Calculated properties

compound; space group; case; theory; remark; calculated bandgap energy [eV]
NaH3ZnO3; P42bc; -; HSEsol; -; 5.0
ordered Sc0.5Al0.5N; -; slab model of the (001) surface, roughly 8 Å in thickness, a {100} face of the cubic parent, outermost scandium substituted with gallium; HSE; -; 1.6
intermetallic CrPd2Au; P4/mmm, No. 123; -; r2SCAN+SOC; -; 0.0
InPd4Sb3; -; (010) film, about 11 Å thick (on the ordered crystal's own axes), with P for the outermost Sb; HISS+SOC; -; 0.0
Sr4Sb2N; I4/mmm, No. 139; (100) surface plane, 7.5 Å thick film; GGA-PBEsol; -; 0.0
rubidium cadmium oxide (Rb2CdO2); Pbcn, No. 60; (001) surface plane, 9.4 Å thick film; SG4; -; 1.3
B4P3As; P3m1, No. 156; (11-20) surface plane, 8.1 Å thick film; rSCAN; -; 1.2
intermetallic Pt3Zn2; -; slab model of the (0001) surface, roughly 11 Å in thickness, a {111} face of the cubic parent, outermost platinum substituted with nickel; HSE; -; 0.0
intermetallic Mn5FeCo6; Cmmm, No. 65; (010) surface plane, 6.0 Å thick film; HISS; -; 0.0
Rb2CdFCl3; Immm, No. 71; -; r²SCAN; -; 4.2
titanium rhodium germanide (TiRhGe); P63/mmc, No. 194; (10-10) surface plane, 11.2 Å thick film; HSE; -; 0.0
intermetallic MoCoGa; F-43m, No. 216; -; GGA-PBEsol; -; 0.0
CoTi2S4; C2/m; -; HISS; -; 0.0
Zr6GeBi2; P-62m; (10-10) surface, 13.2 Å film; HISS; -; 0.0
ordered Cd0.8Zn0.2S; R3m, No. 160; (11-20) surface plane, 8.1 Å thick film; HISS; -; 3.2
cesium molybdenum oxide (CsMoO3); P21/m, No. 11; (110) surface plane, 8.0 Å thick film; GGA-PBEsol; -; 0.7
barium rhodium antimonide (BaRh2Sb); R-3m, No. 166; -; r²SCAN; -; 0.0
Ti4CO; I41md, No. 109; -; HISS; -; 0.0
intermetallic SrCaAuAg; -; slab model of the (110) surface, thickness of about 8 Å, with substitution of the outermost Ag by Hg; HSE; -; 0.0
Cs2ReFBr5; I4mm, No. 107; (100) surface plane, 14.9 Å thick film; HSE; not the ground state; 2.6
calcium vanadium oxide (Ca2VO4); Pbam, No. 55; (010) surface plane, 9.2 Å thick film; HSEsol; -; 3.3
Cu2ZnGa2S5; Cm; -; rSCAN; -; 0.8
gallium sulfide (GaS2); P-1, No. 2; two-dimensional structure, 3L; vdW-DF-cx; -; 1.0
barium strontium titanium oxide (BaSr5Ti4O14); Cmmm, No. 65; -; r²SCAN; -; 2.3
rhodium cobalt selenide (Rh2CoSe6); -; slab model of the (100) surface, approximately 9 Å thick, indexed in the ordered unit cell, with Te on the outermost Se sites; HSE; -; 0.0
Sb8Se3; C2/m, No. 12; -; HSEsol; -; 0.0
NaBC; P63/mmc, No. 194; (11-20) surface plane, 4.2 Å thick film; GGA-PBEsol; -; 0.6
Rb2MgCdF6; Fm-3m; -; HSE; -; 7.3
AlB2PAs2; Imm2, No. 44; -; HSE12s; -; 1.3
intermetallic Ru4Rh3Ni; P-6m2, No. 187; (11-20) surface plane, 4.0 Å thick film; HSE; -; 0.0
In3SeF7; P3m1, No. 156; two-dimensional structure, 2L; OFR2; -; 2.8
intermetallic Ag3Cu2; R-3m, No. 166; -; r²SCAN; -; 0.0